1. LaCrS3 (Pnma), (001) surface, 6.5 Å film: HSE06 hybrid DFT calculated electronic band gap 1.82 eV
2. Ti6CSb2 (1 0 1) (No. 225), 9.6 Å film: DFT (PBEsol) surface energy γ 1.53 J m-2
3. Li3LaAt6 (C2), neutral La-on-Li antisite (site 2 of 3), 30-atom cell, from the pure elements: r2SCAN+D4 (remark: doubtful: it includes the strain energy of another functional's geometry) formation enthalpy 0.56 eV
4. SrMgGe (1 0 0) (No. 62), 11.6 Å film: DFT (PBEsol) electron work function 4.16 eV
5. ZrBi (No. 198), N_i^{×}, 32-atom cell: r2SCAN meta-GGA maximum atomic displacement in the host lattice 0.236 Å
6. TiCo2Al2 (No. 139), Nb_Ti, 1 in 5: r2SCAN meta-GGA near-Fermi-level density of states (DOS, window half-width ≈ 0.4 eV) 0.745 states/eV per atom, spin polarization P close to the Fermi level -41.93 %, total magnetic moment per cell 16.74 μ_B, largest atomic spin magnetic moment 1.621 μ_B
7. La6IrO12 (No. 148), La_i^{×}, 38-atom cell: DFT (PBEsol) total magnetic moment per cell 3 μ_B, largest atomic spin magnetic moment 0.774 μ_B
8. Pd2Ni2Zn3 (1 1 0) (No. 166), 10.5 Å film: mBEEF near-Fermi-level density of states (DOS, window half-width ≈ 0.2 eV) 0.463 states/eV per atom
9. Ti3Se4 (0 1 0) (No. 12), 5.2 Å film: r2SCAN meta-GGA near-Fermi-level density of states (DOS, window half-width ≈ 0.2 eV) 0.573 states/eV per atom
10. Mn2Rh6B (No. 225): PET-OMat-S (machine-learned potential) E_form -0.15 eV/atom
11. SnSi5 (No. 36): HSE06 hybrid DFT near-Fermi-level density of states (DOS, window half-width ≈ 0.4 eV) 0.019 states/eV per atom
12. LaCoPdSb2 (1 1 0) (No. 129), 6.8 Å film: vdW-DF2 calculated electronic band gap 0.00 eV
13. Cd2ZnSe3 (No. 44), As_Se (next to 2 Cd and 2 Zn), 1 in 15: DFT (PBEsol) substitution energy E_sub 1.99 eV
14. Ir, (0001) film, about 13 Å thick, with Ru for the outermost Ir: HSE06 hybrid DFT near-Fermi-level density of states (DOS, window half-width ≈ 0.2 eV) 0.895 states/eV per atom
15. TaAs (P63/mmc), (10-10) surface, 14.4 Å film: r2SCAN meta-GGA avg. NN distance r_NN 2.574 Å, height difference between the highest and lowest nuclei in the film 13.84 Å, separation of the closest pair of atoms 2.485 Å
16. ZrMnGa5 (No. 123): HSE06 hybrid DFT near-Fermi-level density of states (DOS, window half-width ≈ 0.4 eV) 0.309 states/eV per atom, spin polarization P close to the Fermi level -7.12 %, largest atomic spin magnetic moment 3.066 μ_B
17. AlGeP (No. 156): TM directional harmonic mean hole mass ⟨1/m_h*⟩⁻¹ 0.180 m₀
18. LaNbPO (P4/nmm), (100) surface, 8.0 Å film: HSE06 hybrid DFT (remark: doubtful: it includes the strain energy of another functional's geometry) surface energy γ 1.45 J m-2
19. lithium niobite (LiNbO2) (No. 194): DD-r2SCANH+SOC calculated widest band gap in the vicinity of the Fermi level 2.555 eV, calculated ε(lowest unoccupied) − ε(highest occupied) 2.494 eV
20. Ti3Co2Al (No. 123): r2SCAN meta-GGA (remark: doubtful: it includes the strain energy of another functional's geometry) E_form -0.36 eV/atom
21. body-centered cubic molybdenum, Ti_Mo, 1 in 32: r2SCAN meta-GGA near-Fermi-level density of states (DOS, window half-width ≈ 0.4 eV) 0.570 states/eV per atom
22. La4AlSn3 (Pmm2), neutral La vacancy (next to 1 Al and 6 Sn), 32-atom cell, from the pure elements: DFT-LDA (remark: doubtful: it includes the strain energy of another functional's geometry) formation enthalpy 2.98 eV
23. Ni5GaSe2 (I4/mmm), sheet, 1 layer: HISS near-Fermi-level density of states (DOS, window half-width ≈ 0.2 eV) 0.279 states/eV per atom
24. ScRh6Ga5 (Cmmm), (010) surface, 6.4 Å film: optB88-vdW near-Fermi-level density of states (DOS, window half-width ≈ 0.2 eV) 0.529 states/eV per atom
25. MgPbSn4Se6 (P2/m), neutral Sn vacancy (site 2 of 2), 24-atom cell, from the pure elements: PET-MAD-S 1.6 (machine-learned potential) formation enthalpy 0.42 eV
26. CsCo2P2 (1 0 0) (No. 139), 12.7 Å film: r2SCAN meta-GGA (remark: doubtful) surface energy γ 0.96 J m-2
27. Cu2VSe3S (Cm): r2SCAN+D3(BJ) volume 22.1 Å^3/atom
28. ordered W0.75Mo0.25S1.25Te0.75 (No. 6): TASK calculated ε(lowest unoccupied) − ε(highest occupied) 0.000 eV
29. SiBi4Te7 (P-3m1): HSE06 hybrid DFT calculated widest band gap in the vicinity of the Fermi level 0.930 eV, calculated ε(lowest unoccupied) − ε(highest occupied) 0.930 eV
30. Cr2Pd2C (10-11) (No. 166), 9.6 Å film: HSE06 hybrid DFT near-Fermi-level density of states (DOS, window half-width ≈ 0.2 eV) 0.353 states/eV per atom, spin polarization P close to the Fermi level 40.74 %, largest atomic spin magnetic moment 2.986 μ_B
31. Y3MnAl3Ge2 (P-62m), (10-10) surface, 17.9 Å film: HISS (remark: not the ground state) calculated electronic band gap 0.00 eV
32. hexagonal tungsten disilicide (No. 180), Na_W, 1 in 9: HSE06 hybrid DFT (remark: doubtful: it includes the strain energy of another functional's geometry) substitution energy E_sub 3.69 eV